Computed values

Calculations on barium gold oxide (BaAuO2) (P4/mmm, No. 123) with r²SCAN+rVV10 yield a smallest principal plasma frequency ħω_p of 0.37 eV, an α_sol (flat surface) of 51 %, a plasmonic quality factor −ε_1/ε_2 at 633 nm of 0.00 and a reflectance R at λ = 633 nm of 47 %.

With PBEsol, we obtain for potassium thallium copper telluride (K3Tl5Cu12Te16) (P4/mmm, No. 123) (wavelength: 555, thickness: 200) a smallest principal plasma frequency ħω_p of 0.53 eV, an intermediate-to-maximum principal plasma frequency ratio of 1, a transparency bandwidth above the lowest plasmon energy of 0.00 eV, a reflectance R at λ = 555 nm of 32 %, a plasmonic quality factor −ε_1/ε_2 at 555 nm of 0.00 and a CIELAB lightness of 63.

Calculations on intermetallic Li3BaHg2 (P6/mmm, No. 191) with r2SCAN yield a smallest principal plasma frequency ħω_p of 4.02 eV, an α_sol (flat surface) of 25 %, a plasmonic quality factor −ε_1/ε_2 at 555 nm of 1.72, a reflectance R at λ = 555 nm of 76 %, a visible light transmittance of a film 10 nm thick of 47 % and a reflectance difference between polarizations at 555 nm of 17 points.

With PBEsol, we obtain for Li3Au2Ga3 (P-4m2) (wavelength: 633, thickness: 10) a smallest principal plasma frequency ħω_p of 5.89 eV, an intermediate-to-maximum principal plasma frequency ratio of 1, a reflectance R at λ = 633 nm of 67 %, a plasmonic quality factor −ε_1/ε_2 at 633 nm of 0.59, a CIELAB lightness of 86 and an a* of -2.

Calculations on intermetallic Ta2W5Ru (Fmmm, No. 69) (wavelength: 633, thickness: 10) with PBE yield a smallest principal plasma frequency ħω_p of 4.65 eV, a reflectance R at λ = 633 nm of 63 %, a plasmonic quality factor −ε_1/ε_2 at 633 nm of 0.13, a CIELAB lightness of 82, an a* of 0.00 and a CIELAB yellow-blue coordinate b* of 3.

Calculations on intermetallic ScZrPt2 (Fm-3m, No. 225) with r2SCAN yield a smallest principal plasma frequency ħω_p of 6.34 eV, an α_sol (flat surface) of 36 %, a plasmonic quality factor −ε_1/ε_2 at 633 nm of 0.80, a reflectance R at λ = 633 nm of 61 %, a visible light transmittance of a film 10 nm thick of 51 % and a reflectance difference between polarizations at 633 nm of 0 points.

Calculations on SrMgSi3 (I4mm) (wavelength: 300, thickness: 10) with PBEsol yield a smallest principal plasma frequency ħω_p of 1.81 eV, an intermediate-to-maximum principal plasma frequency ratio of 1, a reflectance R at λ = 300 nm of 68 %, a plasmonic quality factor −ε_1/ε_2 at 300 nm of 0.97, a CIELAB lightness of 82 and an a* of 4.

With r2SCAN, we obtain for tantalum molybdenum sulfide (TaMoS4) (Pmma, No. 51) a smallest principal plasma frequency ħω_p of 0.65 eV, an α_sol (flat surface) of 68 %, a plasmonic quality factor −ε_1/ε_2 at 633 nm of 0.00, a reflectance R at λ = 633 nm of 31 % and a visible light transmittance of a film 10 nm thick of 48 %.

Calculations on intermetallic Na2AgBi (P4/mmm, No. 123) with r²SCAN+rVV10 yield a smallest principal plasma frequency ħω_p of 3.48 eV, an α_sol (flat surface) of 26 %, a plasmonic quality factor −ε_1/ε_2 at 633 nm of 0.88, a reflectance R at λ = 633 nm of 72 %, a visible light transmittance of a film 10 nm thick of 34 % and a reflectance difference between polarizations at 633 nm of 43 points.

Calculations on Ca2YS3 (C2/m) with r2SCAN yield a smallest principal plasma frequency ħω_p of 3.85 eV, an α_sol (flat surface) of 58 % and a visible light transmittance of a film 200 nm thick of 37 %.

Calculations on scandium titanium nitride (ScTiN2) (P4/nmm, No. 129) with r2SCAN yield a smallest principal plasma frequency ħω_p of 1.91 eV, an α_sol (flat surface) of 47 %, a visible light transmittance of a film 200 nm thick of 1 % and an intermediate-to-maximum principal plasma frequency ratio of 1.

With r2SCAN, we obtain for intermetallic TiPtGa (P63/mmc, No. 194) a smallest principal plasma frequency ħω_p of 3.52 eV and an imaginary part of the interband dielectric function averaged over 800–2500 nm of 35.9.

With r2SCAN, we obtain for BaAlSiBi (I4/mmm, No. 139) (wavelength: 555, thickness: 10) a smallest principal plasma frequency ħω_p of 0.81 eV, an intermediate-to-maximum principal plasma frequency ratio of 1, a reflectance R at λ = 555 nm of 38 %, a plasmonic quality factor −ε_1/ε_2 at 555 nm of 0.00, a CIELAB lightness of 69 and an a* of 1.

Calculations on potassium tantalum oxide (KTa2O5) (Cmmm, No. 65) with r²SCAN+rVV10 yield a smallest principal plasma frequency ħω_p of 2.95 eV, an α_sol (flat surface) of 56 %, a plasmonic quality factor −ε_1/ε_2 at 633 nm of 0.00 and a reflectance R at λ = 633 nm of 37 %.

With r²SCAN+rVV10, we obtain for TaCa2ON2 (P-3m1, No. 164) a smallest principal plasma frequency ħω_p of 1.09 eV, an α_sol (flat surface) of 60 %, a plasmonic quality factor −ε_1/ε_2 at 1550 nm of 5.35, a reflectance R at λ = 1550 nm of 69 %, a visible light transmittance of a film 10 nm thick of 53 % and a reflectance difference between polarizations at 1550 nm of 75 points.

Calculations on intermetallic CaAu (Pm-3m, No. 221) (wavelength: 633, thickness: 10) with PBEsol yield a smallest principal plasma frequency ħω_p of 6.93 eV, an intermediate-to-maximum principal plasma frequency ratio of 1, a reflectance R at λ = 633 nm of 43 %, a plasmonic quality factor −ε_1/ε_2 at 633 nm of 0.38, a CIELAB lightness of 70 and an a* of 0.00.